Calculations on a neutral zinc self-interstitial in Mg1 O6 Zn5 (space group P3m1, No. 156) (supercell size: 36 atoms, reference: pure elements) with PBE+D3(BJ) (remark: doubtful: it includes the strain energy of another functional's geometry) yield a formation energy of 3.11 eV.
Calculations on the neutral hydrogen interstitial in Ga1 In2 N3 (space group Imm2, No. 44) (supercell size: 30 atoms, reference: pure elements) with PBEsol yield a formation energy of 0.72 eV.
Calculations on the neutral selenium vacancy in Nb2 S2 Se1 Te1 (space group P3m1, No. 156) (supercell size: 24 atoms, reference: pure elements) with PBE+rVV10L (remark: doubtful: it includes the strain energy of another functional's geometry) yield a formation energy of 2.29 eV.
With PBEsol, we obtain for neutral antisite zirconium on the aluminum sublattice (site 2 of 3) in D023 zirconium trialuminide (32-atom supercell, Zr-rich conditions) a formation energy of 0.21 eV.
Calculations on neutral antisite tellurium on the mercury sublattice in Cd1 Hg1 Se1 Te1 (space group Pmm2, No. 25) (supercell size: 32 atoms, reference: pure elements) with PBEsol yield a formation energy of 1.95 eV.
Calculations on the neutral carbon interstitial in ordered Ta0.25Nb0.75N (space group Pmm2, No. 25) (supercell size: 32 atoms, reference: pure elements) with PET-OMAD-S (machine-learned potential) yield a formation energy of 4.83 eV.
With PET-OMAD-S (machine-learned potential), we obtain for neutral antisite tellurium on the selenium sublattice (site 1 of 3) in ordered NbSe1.5Te0.5 (space group P3m1, No. 156) ((0001) biaxial strain ε = +1%, 24-atom cell, relative to the pure elements) (remark: doubtful: it includes the strain energy of another functional's geometry) a formation energy of 0.63 eV.
Calculations on a neutral Ga-on-P antisite in GaP (space group R-3m) (28-atom cell, Ga-rich) with LDA (remark: doubtful: it includes the strain energy of another functional's geometry) yield a formation energy of 1.08 eV.
Calculations on the neutral tellurium vacancy (next to 6 Sb) in Bi1 Sb1 Te3 (space group C2/m, No. 12) (supercell size: 30 atoms, reference: pure elements) with PBE+D3(BJ) yield a formation energy of 1.99 eV.
With LDA, we obtain for neutral antisite tin on the lead sublattice in Pb1 Se2 Sn1 (space group P4/nmm, No. 129) (supercell size: 32 atoms, reference: pure elements) (remark: doubtful) a formation energy of 0.25 eV.
Calculations on neutral antisite zirconium on the hafnium sublattice (site 2 of 2) in ordered Hf0.8Zr0.2C (space group R-3m, No. 166) (supercell size: 30 atoms, reference: pure elements) with SCAN (remark: doubtful: it includes the strain energy of another functional's geometry) yield a formation energy of 0.05 eV.
Calculations on a neutral N interstitial in chalcopyrite BeSiN2 (space group I-42d) (32-atom cell, from the pure elements) with PBEsol yield a formation energy of 5.67 eV.
Calculations on the neutral oxygen vacancy in anatase hafnium(IV) oxide (30-atom supercell, Hf-rich conditions) with PBEsol yield a formation energy of 1.36 eV.
Calculations on the neutral oxygen vacancy (site 4 of 8) in Ge1 O8 Ti2 Zr1 (space group Pm, No. 6) (supercell size: 24 atoms, reference: pure elements) with r2SCAN+rVV10 (remark: doubtful: it includes the strain energy of another functional's geometry) yield a formation energy of 4.15 eV.
With PBE, we obtain for the neutral indium vacancy (next to 4 Sb) in Al3 In3 P2 Sb4 (space group P3m1, No. 156) (supercell size: 36 atoms, reference: pure elements) (remark: doubtful) a formation energy of 1.25 eV.
With PBE, we obtain for the neutral silicon vacancy (next to 9 Si, 2 Ti and 3 Zr) in ordered Zr0.5Ti0.5Si2 (space group F222, No. 22) (supercell size: 36 atoms, reference: pure elements) a formation energy of 2.35 eV.